Computed values

film of K$_{3}$OI (100) on potassium fluoride (100) | r²SCAN+rVV10 | work per unit area to separate the interface into two free surfaces 0.541 J/m² | d$_{min}$ (film–substrate) 2.64 angstrom | interfacial dipole energy 0.795 eV
Al$_{0.4375}$Ga$_{0.5625}$As$_{0.6875}$P$_{0.3125}$/GaAsP (P fraction 0.1875) heterojunction, coherently strained to (001)-oriented AlAs$_{0.125}$P$_{0.875}$ | HSE06 with spin–orbit coupling | conduction-band edge of the second layer above that of the first layer 0.181 eV | valence-band edge of the first layer above that of the second layer -0.333 eV | theoretical bandgap of the first layer 1.81 eV | theoretical bandgap of the second layer 1.66 eV
lanthanum copper oxyselenide (102)/barium oxide (100) heterointerface | r²SCAN+rVV10 with HSE06 band edges | valence-band edge of the film above that of the substrate 1.48 eV | conduction-band edge of the film above that of the substrate 0.877 eV
CuPt-ordered Ga2AsP in R3m | HSE06 with spin-orbit coupling where it matters, at 300 K | m*$_{DOS}$,e (HSE06) 0.32 mₑ